First-principles data

tetragonal VTaSr2O6 in I4/m, tetragonal; Boltzmann equation in the hybrid HSE06 (remark: without scattering by spins); ratio of maximum to minimum directional lattice thermal conductivity at room temperature from the Boltzmann transport equation with HSE06: 1.23; HSE06-BTE phonon thermal conductivity at room temperature, minimised over all directions: 4.31 W m⁻¹ K⁻¹; orientation-averaged phonon thermal conductivity at room temperature calculated with the HSE06 hybrid functional: 4.64 W m⁻¹ K⁻¹
CaTm2O4 in Pnma; HSE06 (remark: 4f moments left out); magnetization M: 0.00 μB/atom
orthorhombic HgSO4 in Pmn2_1, orthorhombic; r²SCAN+D4; magnetization M: 0.00 μB/atom
orthorhombic NaCl·H2O in Pmma, orthorhombic; HSE06; theoretical band-gap energy: 6.46 eV
orthorhombic AlLaSrO4 in P2_12_12_1, orthorhombic; HSE06; theoretical band-gap energy: 5.92 eV
cubic RhBiS in P2_13, cubic; r2SCAN; average volume per atom: 19.7 Å³/atom
monoclinic Hg2SiF5 in Cm, monoclinic; r²SCAN+rVV10, from the Fermi surface; average plasma frequency: 3.49 eV
Li2O in Fm-3m, (111) surface; r2SCAN; ionization potential (IP): 4.11 eV
(10-12)-oriented hexagonal SnY3N2 surface in P6_3/mmc, hexagonal; r2SCAN; work function Φ: 3.07 eV
hexagonal V5Si3N in P6_3/mcm, hexagonal; r2SCAN; shear modulus: 140 GPa; E-modulus: 346 GPa
sinoite (Si2ON2); r²SCAN+rVV10; formation energy from the elements: -1.87 eV atom⁻¹; vs experimental value: formation enthalpy = -887.5 kJ/mol (sinoite, 298.15 K)
orthorhombic ZnHg2S3 in Cmc2_1, orthorhombic; r2SCAN; r2SCAN-calculated ε_inf: 7.60
trigonal Nb2C in P-3m1, trigonal; Meep, on r²SCAN+D4; wire-grid extinction ratio (ER) at λ = 193 nm: 20.5 dB; wire-grid transmittance T at λ = 193 nm: 32 %
Cd3Te2S in P3m1; an independent-particle absorption spectrum (r²SCAN, shifted to HSE06's gap); theoretical energy of the absorption threshold above the fundamental gap: 0.09 eV; Δn(589 nm): 0.119; refractive index at 589 nm: 2.75
trigonal Sc3Sb2Se in P-3m1, trigonal; r2SCAN; formation energy from the elements: -1.34 eV atom⁻¹
(3 3 2)-oriented CuAl2-type Mn2B surface; r2SCAN; work function Φ: 4.46 eV